Computed values

Compound & Symmetry & Method & Result \\
\hline
CuTe2I & P21/c & r2SCAN+rVV10 & electrons per atom (filled shells, Cu 3d) 9.8; band centre from the valence band top (filled shells, Cu 3d) -1.73 eV; electrons per atom (filled shells, Te 5s) 1.9; band centre from the valence band top (filled shells, Te 5s) -11.36 eV; electrons per atom (filled shells, Te 5p) 4.0; band centre from the valence band top (filled shells, Te 5p) -3.09 eV \\
intermetallic LiPd$_{7}$ & Fm$\bar{3}$m & r2SCAN & energy of formation -0.2 eV/atom \\
intermetallic Y$_{2}$Pd$_{5}$Cu$_{2}$Zn & P4/mbm & r2SCAN & width of hyperbolic range 0.00 eV; mean interband ε2 from 800 to 2500 nm 44 \\
TlBe$_{2}$(BO$_{3}$)F$_{2}$ & R32 & r2SCAN & quadrupole coupling size (O) 3.70 MHz; highest NQR line (O) 1.05 MHz; field gradient Vzz (F) 4.90 ×10²¹ V/m²; field gradient's asymmetry (F) 0.00 \\
thallium neptunium plutonium sulfide Tl$_{2}$Np$_{2}$PuS$_{6}$ & C2/m & r2SCAN+rVV10 & states at the Fermi level per eV per atom of its element (S 3p) 0.065 \\
bismuth iron indium oxide BiFeIn$_{2}$O$_{6}$ & R3 & HSE06 & calculated least direct gap 2.97 eV; calculated band gap with spin-orbit coupling 2.79 eV \\
thallium vanadium iodide TlVI$_{4}$ & P$\bar{1}$ & r2SCAN+U+rVV10 & site moments (V) 2.10 μB \\
1T-CrTe$_{2}$ & - & r2SCAN+rVV10 & electrons per atom (filled shells, Cr 3d) 5.0; band centre from the Fermi level (filled shells, Cr 3d) -1.80 eV; electrons per atom (filled shells, Te 5s) 1.8; band centre from the Fermi level (filled shells, Te 5s) -10.86 eV; electrons per atom (filled shells, Te 5p) 4.3; band centre from the Fermi level (filled shells, Te 5p) -2.46 eV \\
intermetallic SrMg$_{2}$AuSn & I4mm & r2SCAN & states at the Fermi level per eV per atom of its element (Sr 4d) 0.56; states at the Fermi level per eV per atom of its element (Au 5d) 0.050; states at the Fermi level per eV per atom of its element (Sn 5s) 0.025; states at the Fermi level per eV per atom of its element (Sn 5p) 0.55 \\
yttrium nickel indium germanide Y$_{2}$Ni$_{4}$InGe$_{3}$ & P$\bar{4}$m2 & r2SCAN & unscreened plasma energy of free electrons 4.60 eV; least unscreened plasma energy over polarisations 4.03 eV; lowest plasmon 15.51 eV; plasmonic quality −ε1/ε2 at 633 nm 0.20; sunlight absorbed by an opaque piece 42 %; daylight through a 10 nm film 34 % \\
BaGeN$_{2}$ & I$\bar{4}$2d & r2SCAN & distance to the next valence band 0.00 eV \\
intermetallic WFePd$_{4}$ & P4/mmm & r2SCAN & field gradient Vzz (W) 3.88 ×10²¹ V/m²; field gradient's asymmetry (W) 0.00; field gradient Vzz (Fe) 2.61 ×10²¹ V/m²; field gradient's asymmetry (Fe) 0.00 \\
Sc4GaGeN & Cmcm & r2SCAN & bulk modulus 100 GPa \\
intermetallic LaPdAu$_{4}$ & P$\bar{6}$m2 & r2SCAN & quadrupole coupling size (Pd) 116 MHz; highest NQR line (Pd) 34.8 MHz \\
indium vanadium iodide InVI$_{4}$ & C2/m & r2SCAN+U+rVV10 & states at the Fermi level 0.25 per eV per atom \\
RaB12H12 & P31c & r2SCAN & calculated least direct gap with spin-orbit coupling 6.13 eV \\